- V (No. 229), O–vacancy complex, O adjacent to 5 V, relative to the vacancy-free host and O2 gas: RPBE on rescaled r²SCAN geometries (remark: not checked against measurements; run without spin, though r2SCAN would give the crystal moments) solution energy (without zero-point energy) -1.93 eV, solution energy (with zero-point energy from r2SCAN) -1.88 eV
- amorphous SiBCN with 8% H (modelled as Si28B24N54C8H10), one N2 molecule, at one cell's lowest site, centred 2.71 Å from the nearest atom of the undisturbed glass, closest contact N to H 2.45 Å: r²SCAN+rVV10 (remark: not checked against measurements; the glass is a bond-switching model; for the intact gas, which may also react with the glass) solution energy (from the free gas, negative if bound) -0.21 eV, zero-point correction to the solution energy 0.04 eV
- non-crystalline AlN, one Kr atom, at the minimum-energy site of one simulation cell, centre 2.15 Å from the closest atom of the guest-free glass, closest contact Kr···N = 2.49 Å: rev-vdW-DF2 on r²SCAN+rVV10 geometries (remark: not checked against measurements; a learned potential made the glass) solution energy (from the free gas, negative if bound) 4.65 eV
- NiAl (Pm-3m), Na on Ni's site: PBEsol on r²SCAN geometries (remark: not checked against measurements) solution energy (against bulk Na and bulk Ni) 3.37 eV
- an extra Al atom in amorphous SiOₓ with x = 1.75, charge +1, Fermi level at mid-gap, mean over cells' lowest sites: r2SCAN meta-GGA (remark: not checked against measurements; the glass is a bond-switching model) solution energy (against bulk Al) 1.60 eV, solution energy (against a free Al atom) -1.98 eV
- amorphous SiO2, one Ar atom, at one cell's lowest site, centred 3.56 Å from the nearest atom of the undisturbed glass, closest contact Ar to O 3.56 Å: r²SCAN on r²SCAN+rVV10 geometries (remark: not checked against measurements; a learned potential made the glass) solution energy (from the free gas, negative if bound) -0.10 eV
- single interstitial Bi atom in a-Si3N4, charge q = +2, E_F − E_VBM = E_g/2, mean of the per-cell minimum-energy sites: r²SCAN+rVV10 on r²SCAN geometries (remark: not checked against measurements; a learned potential made the glass; the guest binds to a flaw of the glass in some cells) solution energy (against bulk Bi) 3.95 eV, solution energy (against a free Bi atom) 1.41 eV
- a-SiOₓ with x = 1.5 and one extra Mg atom, total cell charge 0, mean over cells of the lowest-energy site: PBEsol on r²SCAN geometries (remark: not checked against measurements; the glass is a bond-switching model; the glass settled further in some cells) solution energy (against bulk Mg) 0.89 eV, solution energy (against a free Mg atom) -0.82 eV
- interstitial Cu in a-Si:H with 10 at.% H, total cell charge 0, mean over cells of the lowest-energy site: HSE06 on r²SCAN geometries (remark: not checked against measurements; a learned potential made the glass; charge or spin leaves the guest in some cells; the glass settled further in some cells) solution energy (against a free Cu atom) -2.87 eV
- WSi2 (No. 139), one B atom captured by the W monovacancy, 4 Si and 3 W around B, counting W vacancy formation relative to pure W, B supplied by B2H6 with loss of H2: r²SCAN+rVV10 on rescaled r²SCAN geometries (remark: not checked against measurements; vacancy energies converge slowly with the cell's size in this crystal) solution energy (without zero-point energy) 5.30 eV, solution energy (with zero-point energy from r2SCAN) 4.98 eV
- single interstitial Cu atom in a-Ti37Al27C36, relaxation started from the biggest holes in the network, averaged over sites: r2SCAN meta-GGA (remark: not checked against measurements; a learned potential made the glass) solution energy (against bulk Cu) -0.12 eV
- AlRu (No. 221), point defect Mo(Ru): RPBE on r²SCAN geometries (remark: not checked against measurements) solution energy (against bulk Mo and bulk Ru) 1.15 eV